Simulation summary

Q: What does HSE06 with spin-orbit coupling give for GaMgSc (No. 216)?
A: The calculated band gap Eg is 0.24 eV.

Task: estimate the r2SCAN result for LiMg2Rh (No. 225).
Answer: total magnetic moment per atom 0.00 Bohr magnetons per atom

Q: What does r2SCAN+rVV10 give for Cd2KMg2P3 (No. 166)?
A: The calculated density is 3.59 g cm⁻³ and the atomisation energy per atom is 2.79 eV/atom.

Task: estimate the r2SCAN result for SrTa2O6 (strontium metatantalate) (No. 55).
Answer: calculated min. direct gap 4.16 eV
As measured, SrTa2O6 (orthorhombic, Pnma) has a band gap of 4.4 eV.